Calculated properties

Task: estimate the r²SCAN result for the (11-20) surface plane of SrMnTeO6 (P312, No. 149) (5.1 Å thick film).
Answer: E_surf 1.20 J m-2

Task: estimate the HSE result for the (100) surface plane of SrAuP (Immm, No. 71) (6.4 Å thick film) (remark: doubtful: it includes the strain energy of another functional's geometry).
Answer: E_surf 0.94 J m-2

Task: estimate the GGA-PBEsol result for the (0001) surface plane of CaAu3Zn3 (P63/m, No. 176) (4.2 Å thick film).
Answer: E_surf 0.94 J m-2

Q: What does GGA-PBEsol give for the (110) surface plane of MgYSc4 (P4/mmm, No. 123) (9.4 Å thick film)?
A: The E_surf is 1.15 J m-2.

Task: estimate the PET-OMat-S (machine-learned potential) result for the (110) surface of NbCo2Cu (Fm-3m) (4.1 Å film).
Answer: E_surf 2.09 J m-2

Q: What does PET-OMAD-S (machine-learned potential) give for the (100) surface plane of CaPd2GeSi (I4mm, No. 107) (6.3 Å thick film)?
A: The E_surf is 1.11 J m-2.

Q: What does r²SCAN give for the (010) surface plane of Hf5ZrRu6 (Cmmm, No. 65) (6.8 Å thick film)?
A: The E_surf is 2.59 J m-2.

Task: estimate the MEAM (force field) result for the (10-10) surface plane of CoNi3 (R-3m, No. 166) (5.6 Å thick film).
Answer: E_surf 1.95 J m-2